DFT results

We ran ωB97M-V//r2SCAN+rVV10 on the reaction CH3* + H* → CH4(g) (recombinative desorption) at two bonded surface atoms (Ga-CH3 and N-H) on otherwise clean (10-10) surface of GaN subjected to +3.0% strain in the surface plane (1.40 nm² cell) (remark: not checked against measurements) and found that its reaction energy to the separated products is 1.68 eV, its energy of reaction to the adsorbed products (desorption not included) is 1.41 eV and its desorption energy of the gaseous product is 0.27 eV.
We ran r2SCAN+rVV10//rev-vdW-DF2 on the reaction MoCl* → Mo* + Cl* on Mo/Si-terminated tetragonal MoSi2(110) (remark: this method puts whole depositions too far uphill) and found that its ΔE_rxn (species adsorbed separately) is 0.81 eV.
When the reaction HfCp(NMe2)3 → C11H22HfN3* + H* (by C-H scission; HfCp(NMe2)3 = (cyclopentadienyl)tris(dimethylamido)hafnium) on pristine Co(0001) (0.84 nm² cell) is calculated with optB88-vdW//r2SCAN+rVV10 (remark: not checked against measurements), the ΔEr for forming the adsorbed products from the non-interacting reactants is -1.51 eV.
When the *Ta(CH3O)3N + *H → *Ta(CH3O)2N + *CH3OH step over N-terminated ε-phase TaN(10-11) is calculated with RPBE//rev-vdW-DF2 (remark: this method puts whole depositions too far uphill), the ΔE_rxn (species adsorbed separately) is 0.84 eV.
We ran rev-vdW-DF2//r2SCAN+rVV10 on the reaction Mo(C6H6)2 → Mo(C6H6)* + C6H6 on a-Al2O3 with a surface OH coverage of 7.2 per nm² (1.11 nm² cell) (remark: not checked against measurements; a structure isn't fully relaxed; one patch of a glass that a learned potential made; other bonds change too; the slab has a lower form) and found that its reaction energy between isolated reactants and isolated products is 0.94 eV.
When dissociation of adsorbed C2H5 into CH3CH* and H* on Al-terminated Al3Ti(110) is calculated with RPBE//rev-vdW-DF2 (remark: not checked against measurements), the ΔE_rxn (species adsorbed separately) is 0.58 eV.
When the reaction Ru(C6H6)(chd) → RuC12H14(H)* (in which its Ru-C bond parts, with what it took from the surface in brackets; Ru(C6H6)(chd) = (benzene)(1,3-cyclohexadiene)ruthenium) on Si(100)-(2×1):H with one H per dimer atom (1.18 nm² cell) is calculated with optB88-vdW//r2SCAN+rVV10 (remark: not checked against measurements), the ΔEr for forming the adsorbed products from the non-interacting reactants is -0.68 eV.
When the reaction Mo(NMe2)4 → Mo(NMe2)3* + NMe2* (Mo(NMe2)4 = tetrakis(dimethylamido)molybdenum) on pristine Mo(110) (1.12 nm² cell) is calculated with RPBE//r2SCAN+rVV10 (remark: not checked against measurements; other bonds change too), the ΔEr for forming the adsorbed products from the non-interacting reactants is -1.34 eV.
When *Rh(CH2CHCH2)2 → *Rh(CH2CHCH2)(CH2CHCH) + *H over Rh(111) is calculated with r2SCAN+rVV10//rev-vdW-DF2 (remark: this method puts whole depositions too far uphill; the slab's lower magnetic state isn't used), the ΔE_rxn (species adsorbed separately) is -0.62 eV.
When *CH3C(CH2)NH2 → *CH2C(CH2)NH2 + *H over Cu(111) is calculated with rev-vdW-DF2 (remark: not checked against measurements), the ΔE_rxn (species adsorbed separately) is 0.37 eV.
We ran rev-vdW-DF2//r2SCAN+rVV10 on the reaction Ru(EtCp)2 → C14H17Ru* + H* (by C-H scission; Ru(EtCp)2 = bis(ethylcyclopentadienyl)ruthenium) at a full inhibitor layer of ethanethiol (bound by EtSH → C2H5S* + ½ H2; 6.3 per nm²), less one molecule per cell, on pristine Ru(0001) (1.57 nm² cell) (remark: not checked against measurements) and found that its ΔEr for forming the adsorbed products from the non-interacting reactants is 0.28 eV.
When the reaction O-[C4H12NSi]* + Hf(OiPr)4 → O-Hf(OiPr)3* + [C4H12NSi]OiPr (Hf(OiPr)4 = tetraisopropoxohafnium) at a full inhibitor layer of bis(dimethylamino)dimethylsilane (bound by SiMe2(NMe2)2 + H* → SiC4H12N* + C2H7N; 2.1 per nm²), less one molecule per cell, on a-SiO2 with a surface OH coverage of 4.1 per nm² (1.45 nm² cell) is calculated with r2SCAN+rVV10 (remark: not checked against measurements; one patch of a glass that a learned potential made; the reference layer relaxed to a lower form; the slab has a lower form), the ΔEr for forming the adsorbed products from the non-interacting reactants is -0.99 eV and the reaction energy between isolated reactants and isolated products is 0.06 eV.
We ran rev-vdW-DF2 on the reaction RhCp(CO)* → Rh(Cp)* + CO* on Si-terminated MnP-type RhSi(011) (axes b < a < c) (remark: this method puts whole depositions too far uphill) and found that its ΔE_rxn (species adsorbed separately) is -0.11 eV.
When scission of surface-bound CCO into surface-bound CO and a carbon adatom on Ni(111) is calculated with r2SCAN+rVV10//rev-vdW-DF2 (remark: not checked against measurements), the ΔE_rxn (species adsorbed separately) is -0.11 eV.
When the reaction Be (adatom) + Al (top layer) → Be (top layer) + Al (adatom) (an adatom's exchange into the top layer) on clean (110) face of AlAs (1.36 nm² cell) is calculated with r2SCAN+rVV10 (remark: not checked against measurements), the reaction energy, E(products) − E(reactants) is -0.10 eV.
We ran RPBE//rev-vdW-DF2 on the reaction AlH(Cp)* → AlH* + (Cp)* on Al/Ni-terminated NiAl(110) (remark: this method puts whole depositions too far uphill) and found that its ΔE_rxn (species adsorbed separately) is 0.82 eV.